Computed values

According to r²SCAN, orthorhombic Cs$_4$MgBi$_2$ (Pbca) has an energy of formation of -0.50 eV per atom.
According to r²SCAN+rVV10, a (3 3 1)-oriented surface of cubic BaSrAuP (F$\bar{4}$3m) has a surface energy of 0.73 J/m².
At the r²SCAN+U level, monoclinic Gd$_2$Bi$_2$Ti$_3$O$_{12}$ (Pc) shows a volume of 12.6 Å³ per atom.
At the HSE06 level, orthorhombic IrP$_2$ (Fdd2) shows a calculated least direct gap of 1.78 eV.
According to r²SCAN+rVV10, monoclinic TlI$_2$ (P2$_1$/c) has an energy of formation of -0.45 eV per atom.
According to r²SCAN+rVV10, for the best-conducting or the mean polarisation, tetragonal HgTe$_2$ (P$\bar{4}$m2) (remark: above a zero of ε1 at 4.60 eV that is too damped to count) has an energy of the lowest plasmon for the best-conducting or the mean polarisation of 11.92 eV.
At the r²SCAN+rVV10 level, monoclinic Cd$_4$SiAs$_4$ (P2$_1$) shows a density of 5.87 g/cm³, an energy above competing phases of 31 meV/atom and a cohesive energy of 2.62 eV/atom.
According to HSE06, orthorhombic Cs$_3$CuGeTe$_4$ (P2$_1$2$_1$2$_1$) has a calculated least direct gap of 1.63 eV and a calculated band gap with spin-orbit coupling of 1.45 eV.
According to r²SCAN, Sc2GaSi (Amm2) has a density of 4.10 g/cm³, an energy above competing phases of -11 meV/atom, a cohesive energy of 4.68 eV/atom and a states at Fermi level of 0.61 per eV per atom.
According to r²SCAN, a (1 1 4)-oriented surface of tetragonal CaY$_2$Au$_6$ (I4/mmm) has a work function of 3.39 eV.
According to HSEsol, Tl2Hg4AlCl9 (P1) (remark: without LO-TO splitting) has a top optical phonon of 521 cm⁻¹.
At the r²SCAN level, rhombohedral MgTi(BO$_3$)$_2$ (R$\bar{3}$) shows a net moment of 0.00 μB per atom.
According to r²SCAN+U, GdTiMoO6 (P21/c) (remark: the magnetic order is undecided) has a largest atomic moment of 6.87 μB, a magnetisation of 0.66 T and a lead of parallel spins over the best other order of -1 meV per magnetic atom.
At the r²SCAN+rVV10 level, tetragonal Ca$_3$AgHgN$_3$ (I4mm) shows a bulk modulus of 88 GPa.
According to r²SCAN+rVV10, KSb3S5 (P21/c) has a volume of 26.4 Å³ per atom.
According to r²SCAN+rVV10, rhombohedral Bi$_3$Po$_2$Te$_2$ (R$\bar{3}$m) has a density of 8.66 g/cm³, an energy above competing phases of 78 meV/atom, a cohesive energy of 2.63 eV/atom and a states at Fermi level of 0.49 per eV per atom.
According to HSE06, orthorhombic Mg$_2$CdAs$_2$ (Fdd2) (carriers: both) has a least vertical distance from the electrons' band to the next, near its edge, in HSE06, up to 5 eV of 0.11 eV, a hole mass in HSE06, in the lightest direction of 0.37 mₑ, a hole mass in HSE06, in the heaviest direction of 0.76 mₑ, an assured density-of-states mass of the holes in HSE06 of 0.58 mₑ, a complexity factor of the holes in HSE06 of 1.1 and an assured complexity factor of the holes in HSE06 of 1.1.
According to r²SCAN with the coupling to phonons, hexagonal RuB (P$\bar{6}$m2) (spin-orbit: if heavy) has a Sommerfeld coefficient γ in r2SCAN, with any correction for spin-orbit coupling of 1.47 mJ/(mol K²).
According to r²SCAN+rVV10, monoclinic SnGeS$_2$ (P2$_1$/c) has a net moment of 0.00 μB per atom.
At the PBEsol level, a (2 1 0)-oriented surface of cubic ZrNb$_2$W (Fm$\bar{3}$m) shows a surface energy of 2.42 J/m².
At the r²SCAN level, CdPb (I41md) shows a width of the hyperbolic range of photon energy of 0.00 eV, a chroma C* of 3, a lightness L* of 88, a redness a* of 3, a yellowness b* of 1 and a least plasma energy over polarisations of 6.05 eV.
At the r²SCAN+U level, monoclinic Tl$_2$AgVO$_4$ (C2/c) shows a bulk modulus of 18 GPa.
At the r²SCAN level, trigonal Sn$_2$Sb (P$\bar{3}$m1) shows a phonon-limited resistivity at 300 K along the best direction in r2SCAN of 12.72 μΩ cm, a ratio of the highest to the lowest resistivity by direction in r2SCAN of 1.20, a phonon-limited resistivity at 77 K by Ziman's formula in r2SCAN of 3.03 μΩ cm, a rise of the phonon-limited resistivity with temperature at 300 K in r2SCAN of 0.343 % per K, a Drude lifetime of the electrons at 300 K in r2SCAN of 4.5 fs and a plasma energy in r2SCAN of 8.75 eV.
According to r²SCAN, orthorhombic FeCoNi$_2$ (Cmcm) has a net moment of 1.45 μB per atom.